DFT results

InGa₂ [Imma, orthorhombic] was studied in r2SCAN, where its reflectance (450 nm) equals 86 %, its reflectance (550 nm) equals 86 %, its reflectance (633 nm) equals 86 % and its reflectance (650 nm) equals 86 %.
Within r2SCAN, CaIr5P2 [Immm] is found to have a reflectance (450 nm) of 49 %, a reflectance (550 nm) of 58 %, a reflectance (633 nm) of 54 % and a reflectance (650 nm) of 53 %.
Within r2SCAN, Nb₄ZnC₂S [P-6m2, hexagonal] is found to have a reflectance (450 nm) of 51 %, a reflectance (550 nm) of 48 %, a reflectance (633 nm) of 55 % and a reflectance (650 nm) of 58 %.
Within r2SCAN, Ca5In4Ge [P4/mmm] is found to have a reflectance (450 nm) of 52 %, a reflectance (550 nm) of 60 %, a reflectance (633 nm) of 70 % and a reflectance (650 nm) of 71 %.